| Compound | Space group | Case | Theory | Remark | Result |
|---|---|---|---|---|---|
| bare zinc-blende ZnS(110) | - | recoil ejection of Zn from the surface, Zn bonded to 3 S atoms of the slab and 0.56 Å lower than the highest atom, initial velocity along the outward normal, 1.22 nm² supercell, T = 0 K | RPBE on r²SCAN geometries | not checked against measurements | energy to remove a neutral Zn atom to infinity without relaxation 4.24 eV |
| amine-functionalized monoclinic HfO2(001) bearing 3.8 bridging NH2 and 3.8 bridging OH groups per square nanometer | - | C atom (bonded to H, O and 2 C) of intact adsorbed iPrOH, θ = 0.95 nm⁻² | PBEsol ΔSCF on r²SCAN+rVV10 geometries | its lab check passed, but had no case like this; the surface is metastable, as it has a lower form | C 1s BE (vs. E_vac of the adsorbate-free surface, one-point calibration to experiment) 291.71 eV |
| cyclo[CCCHCHCHCH](ads) + O(ads) → cyclo[CCCCHCHCH](ads) + OH(ads) on Rh(100) | - | - | rev-vdW-DF2 | - | C–H distance in the transition state, breaking bond 1.56 Å; H-O separation at the saddle point for the nascent bond 1.11 Å; abs(ν_imag) at the TS, rigid slab 647 1/cm; net adsorbate charge at the transition state from Bader analysis -0.97 e; zero-point energy correction to the forward activation energy -0.13 eV |
| CCHNH2 on the Co/Si-terminated (110) surface of CoSi2 | - | - | r²SCAN+rVV10//rev-vdW-DF2 | the same calculation in rev-vdW-DF2 missed its lab check | E_f [CH4(g)/NH3(g)/H2(g) reference] 2.79 eV |
| substitutional F at the O site in a-InGaZnO with In:Ga:Zn = 1:1:4 | - | - | r2SCAN | a learned potential made the glass; not checked against measurements; the sites that gave a value needn't be typical | standard deviation over sites of the Fermi level, counted upwards from the conduction band minimum, at which the ion takes two electrons and parts into a neutral O vacancy and a distant ion (charge +1) 0.19 eV |
| otherwise clean AlAs(110) | - | reaction C2H5* + H* → C2H6(g) (recombinative desorption) at two top atoms that face each other across a trough (Al-C2H5 and As-H), 1.36 nm² cell | transition-state theory on HSE06-D3(BJ)//r²SCAN+rVV10 | r2SCAN+rVV10 missed its lab check on barriers | log10 of the rate constant in s⁻¹ at 400 °C 5.5; log10 of the rate constant in s⁻¹ at 550 °C 6.8; log10 of the rate constant in s⁻¹ at 700 °C 7.7 |
| Ga_1 on W(110) | - | - | r²SCAN+rVV10 | this method missed its lab check on barriers | Ed (hopping, easiest direction) 0.533 eV |
| surface reaction CH3OH(ads) → CH3O(ads) + H(ads) on Ru(10-15) precovered with 1.8 ethylcyclopentadienyl groups per nm² | - | 1.69 nm² of surface per periodic cell | RPBE//rev-vdW-DF2 | - | reaction barrier measured from the adsorbed reactant 0.42 eV; reverse reaction barrier with respect to separately adsorbed products 1.38 eV |
| β-ZrF4(100) surface | - | ligand transfer F* + Zn(C2H5)2 → C2H5* + ZnF(C2H5), which hands C2H5 to a top Zr atom (originally bonded to 6 F), simulation cell with a 1.54 nm² cross-section parallel to the surface | r²SCAN+rVV10 | - | bond distance of the new C–Zr bond in the final state 2.17 Å |
| hexagonal La2O3 | - | point defect Ni_La, N↑ − N↓ equivalent to 5 μB at q = +2 and 4 μB at q = +1 | HSE06 | the same atoms are lower as another defect; the spin is unsure; such values missed their lab check | energy released on relaxing charge state +1 from the equilibrium geometry of charge state +2 to its own 1.25 eV |
| tetragonal (P42/nmc) Hf0.5Zr0.5O2 with Ga on 6.25% of the cation sites and P on 6.25% of the cation sites | - | stress-free, one quasi-random Hf14Zr14Ga2P2O64 cell | r²SCAN+rVV10 | the tetragonal cell is distorted, and is tetragonal only on average | effective coordination number of Ga 4.9; mean bond length of gallium atoms 1.934 Å; effective coordination number of Hf 6.3; mean bond length of hafnium atoms 2.117 Å; effective coordination number of Zr 6.6; mean bond length of zirconium atoms 2.142 Å |
| Ca single atom + V_S(top) in free-standing 1H-NbS2 monolayer | - | saddle-point geometry for through-sheet diffusion | rev-vdW-DF2 | - | vertical displacement from the sheet midplane, upward positive -0.29 Å; QTAIM charge of Ca 1.35 e; Hirshfeld-partitioned spin magnetization on Ca 0.00 μB; total magnetic moment 0.0 μB; nearest-neighbour Ca–S distance 2.54 Å; nearest-neighbour Ca–Nb distance 3.25 Å |
| Cu | Fm-3m | P adatom on the (111) surface, P adsorbed mid-terrace on unreconstructed vicinal (332), coordinated to 4 terrace Cu, close-packed B-type steps (triangular microfacet), terrace width 11.7 Å, one P per 7.6 Å of step | RPBE on rescaled PBEsol geometries | not checked against measurements | relative energy ΔE with respect to the most favorable terrace site 0.07 eV |
| La/P-codoped HfO2 in the antipolar Pbca phase, 3.12 cation% La and 3.12 cation% P | - | fully relaxed, single Hf30LaPO64 SQS | r²SCAN+rVV10 | - | volume per cation 33.43 Å^3 |
| reaction HCl* → Cl* + H* on Ni-terminated δ-Ni2Si(100) (axes b < a < c) precovered with 5.7 Cl per nm² | - | 1.05 nm² of surface per periodic cell | harmonic transition-state theory on optB88-vdW//rev-vdW-DF2 | the same calculation in rev-vdW-DF2 missed its lab check on clean surfaces' barriers | base-10 logarithm of the per-site reverse rate constant in s⁻¹ at 300 °C and unit coverages 6.9 |
| Al3 Ti1 | I4/mmm | osmium diffusion via vacancies, Os on an Al site next to an Al vacancy, the lowest-energy complex having Os shifted to Ti's site, μ limits set by elemental references or spontaneous vacancies, other phases excluded | r2SCAN | this method missed its lab check; diffusion in real samples may be far faster | diffusion activation energy at the equilibrium vacancy concentration under Ti-rich conditions 3.04 eV; diffusion activation energy at the equilibrium vacancy concentration under Al-rich conditions 3.62 eV |
| non-crystalline Ga-Zn oxide of metal composition Ga:Zn = 1:1 | - | Zn atom (bonded to 4 O; 3.24 Å from the defect) at an O vacancy holding one H (charge -1; as H on metal; the missing O was bonded to 2 Ga and 2 Zn; nearest metals Ga at 1.1 Å, Ga at 1.7 Å, Zn at 2.3 Å, Zn at 2.4 Å and Zn at 3.5 Å) | LAK on r²SCAN geometries | such values missed their lab check; a learned potential made the glass; metals trap two of the electrons | C_Q (e²qQ/h) of ⁶⁷Zn 37.5 MHz |
| a-InGaZnO4 (cooling rate 270 K/ps) | - | Zn atom (bonded to 4 O; 2.98 Å from the defect) at an O vacancy with one H 2.7 Å away (charge -1; as H on metal; the missing O was bonded to 1 In, 1 Ga and 1 Zn; the metals nearest to the vacant site are In at 1.3 Å, Ga at 1.6 Å, Zn at 2.7 Å, In at 3.1 Å and Ga at 3.4 Å) | r2SCAN | not checked against measurements; a learned potential made the glass; metals trap two of the electrons, and in HSE06 such forms are almost never as stable as charge +1; without the cell's charged background, about 0.2 eV higher per unit of positive charge; with the core hole its sign may differ | ΔEB(Zn 1s, initial state) with respect to the pristine-film Zn average -0.14 eV; initial-state Zn 1s core-level binding energy shift relative to the same atom in the defect-free structure -0.15 eV |
| Au1 Sn1 | P6_3/mmc | NiAs structure, under uniaxial tensile stress along [0001] | r2SCAN | - | transverse strain perpendicular to the loading direction and to [2-1-10] at 1% tensile strain -0.3 %; transverse strain perpendicular to the loading direction and to [2-1-10] at 2.5% tensile strain -0.8 %; transverse strain perpendicular to the loading direction and to [2-1-10] at 5% tensile strain -1.7 %; transverse strain perpendicular to the loading direction and to [2-1-10] at 6.2% tensile strain -2.2 %; transverse strain perpendicular to the loading direction and to [2-1-10] at 6.6% tensile strain -2.3 %; transverse strain perpendicular to the loading direction and to [2-1-10] at 7.5% tensile strain -2.7 % |
| polar orthorhombic Hf0.5Zr0.5O2 (space group Pca2_1) with 6.25% of the cations replaced by Mg and 12.5% by Ta | - | no applied stress, Hf13Zr13Ta4Mg2O64 quasirandom supercell (one configuration), homogeneous reversal via polar-spacer layer interchange | HSE06 on r²SCAN+rVV10 geometries | not checked against measurements; may be too low, as this method's own top may lie elsewhere; another path to the same state is lower | energy barrier for polarization reversal 24.8 meV per formula unit |
| hydroxyl-covered monoclinic ZrO2(-111) with a bridging OH density of 4.5 × 10¹⁴ cm⁻² | - | N atom (in C4H12N2Zr; bonded to 2 C and Zr, and to Zr of the surface) of the adsorbed product of the step O-H* + O-Zr(NMe2)3* → (O)2Zr(NMe2)2* + HNMe2 (earlier: Zr(NMe2)4 binds at O-H and loses NMe2 as HNMe2), θ = 0.75 nm⁻² | r²SCAN ΔSCF on r²SCAN+rVV10 geometries | not checked against measurements; the product may have lower forms | N 1s core-level shift relative to N bonded to 2 C and Zr in gas-phase Zr(NMe2)4 -0.32 eV; initial-state effect on the N 1s XPS shift from N bound to 2 C and Zr in the free Zr(NMe2)4 molecule 0.73 eV; final-state contribution to the N 1s core-level shift vs. N bonded to 2 C and Zr in gas-phase Zr(NMe2)4 -1.05 eV |
| Nb | Im-3m | Mo solute substituting for Nb at the screw dislocation with Burgers vector 1/2⟨111⟩, b = 1/2⟨111⟩, line direction ⟨111⟩, defect spacing of 8.5 Å along the line | RPBE on PBEsol geometries | the same calculation in r2SCAN missed its lab check in other metals; only the best place tried, as it's hardly bound or is repelled | defect–dislocation interaction energy, with attraction counted as positive -0.01 eV |
| Ru1 Ti1 | Pm-3m | tantalum diffusion via vacancies, replacing titanium, with a titanium-site vacancy as its partner | r2SCAN | not checked against measurements; activation energies built on it missed their lab check | activation energy for migration in three dimensions 3.46 eV; maximum saddle-point energy of the dopant-moving jumps, with the lowest dopant–vacancy pair as zero 3.46 eV |
| non-crystalline In–Ga–Zn oxide with [In]:[Ga]:[Zn] = 5:1:3 | - | O atom (bonded to 2 In and 2 Zn at 1.97 to 2.19 Å), pristine, quenched model 5 | HSE06 on r²SCAN geometries | such values missed their lab check; a learned potential made the glass | oxygen-17 quadrupolar coupling C_Q 2.91 MHz |
| SiH3CH3 adsorbed on the mixed nickel/silicon-terminated (111) face of NiSi already covered with 1.7 CH2CHCH2 species per square nanometer | - | 1.16 nm² of surface per periodic cell | optB88-vdW//rev-vdW-DF2 | the same calculation in rev-vdW-DF2 missed its lab check on clean surfaces | ΔE_ads (negative for stable adsorption) -0.42 eV; change in adsorption energy relative to the clean surface (positive = weaker binding) 0.00 eV |
| the reaction CH3CHNCH3* → CH3CNCH3* + H* on Al/Cu-terminated η2-CuAl(001) (axes b < c < a) | - | - | r²SCAN+rVV10//rev-vdW-DF2 | not checked against measurements | reaction energy for separately adsorbed reactants and products 0.10 eV |
| theta-Al2O3 | - | N_O–V_Al complex, charge -1, spin 1/2, on the Al site with 4 O at a mean 1.77 Å and the O site with 3 Al at a mean 1.79 Å, about C1 symmetry, nucleus: O with 4 Al at 1.90 to 1.95 Å, 2.59 Å from the atom with the most spin | PBEsol on HSE06 geometries | this charge is never the stable one | isotropic part of the ¹⁷O hyperfine tensor -8.59 MHz; A_dip(¹⁷O) (A∥ = A_iso + 2A_dip) -4.21 MHz; ¹⁷O quadrupole coupling constant 2.57 MHz; Voronoi atomic spin population ρ 0.025 electrons |
| monolayer ZrSSe on monolayer ZrSe2, S-Zr-Se from the bottom, in AbC BcA stacking | - | site letters run upward, cations lowercase and anions uppercase, layers constrained to equal in-plane lattice constants | HSE06 on r²SCAN+rVV10 geometries | not checked against measurements | valence band maximum at the Γ point with respect to the top-surface vacuum level -6.212 eV; layer 1 character of the valence-band maximum (bottom layer = 1) 99 %; layer 2 character of the valence-band maximum (bottom layer = 1) 1 %; E_CBM at M w.r.t. the vacuum above the top surface -5.211 eV; contribution of layer 1 from the bottom to the conduction band minimum 72 %; contribution of layer 2 from the bottom to the conduction band minimum 28 % |
| AlN(10-10) surface with each top-layer Al capped by one OH and each top-layer N by one H | - | band of the symmetric C-H stretch of CH3 bonded to Si (3 modes per cell) at the reacting site after the step O-H* + SiMe3(NMe2) → O-SiMe3* + HNMe2, cell covering 0.9 square nanometres | rev-vdW-DF2 | the product may have lower forms | ⟨d⟩ of the stretching bonds 1.104 Å |
| Ti(0001)-supported Zn3 cluster | - | unreacted with the surface | r²SCAN+rVV10 | this method missed its lab check; the slab's magnetism may be an artefact | heaped or upright minus flat-lying energy difference 1.17 eV |
| lone Pt adatom at a square-microfaceted A step on Zn(0001) | - | - | PBEsol | the same calculation in r2SCAN+rVV10 missed its lab check on metal adatoms; the adatom is metastable, as it's lower once it enters or rearranges the surface | adsorption energy at the step foot, relative to the free atom (negative = bound) -6.395 eV |
| aqueous species FeBr(H2O)5⁺ | - | octahedral environment, total spin 2 | B3LYP-D4/C-PCM with no outer waters | - | O-H bond distance (most positive H) 0.971 Å; zero-point energy 318.6 kJ/mol; iron coordination number (CN) 6 |